| Formula | Symmetry | System | Method | Strain energy [meV per atom] | Average in-plane stress (tensile positive) [GPa] |
|---|---|---|---|---|---|
| GaAlB$_2$N$_4$ | Pm | +3% biaxial strain in the (010) plane | LDA | 30.12 | 19.40 |